Simulation summary

MgScGa2 in P4/mmm / HISS / C33 164.6 GPa / C44 65.27 GPa / ν_VRH 0.169 / polycrystalline longitudinal elastic wave velocity vl 5.757 km s⁻¹ / polycrystalline shear wave velocity 3.632 km s⁻¹ / Debye temperature from elastic wave velocities 454.7 K
Pb7SSe5Te in R3m / PBEsol / C33 75.43 GPa / C44 47.84 GPa / ν_VRH 0.263 / polycrystalline longitudinal elastic wave velocity vl 3.346 km s⁻¹ / polycrystalline shear wave velocity 1.896 km s⁻¹ / Debye temperature from elastic wave velocities 205.2 K
CoPdGe2Si2 in R-3m / PBEsol / C33 150.3 GPa / C44 41.52 GPa / direction-averaged Drude plasma frequency 4.601 eV / ħω_p,ab 4.871 eV / Drude plasma frequency for light polarized along c 4.008 eV / direction-averaged resistivity scaling figure of merit (ρ0λ) 17.34 10⁻¹⁶ Ω m²
Lu2RuAgC in P4/mmm / PBEsol / C33 427.9 GPa / C44 45.82 GPa / direction-averaged Drude plasma frequency 4.387 eV / ħω_p,ab 3.669 eV / Drude plasma frequency for light polarized along c 5.551 eV / direction-averaged resistivity scaling figure of merit (ρ0λ) 14.96 10⁻¹⁶ Ω m²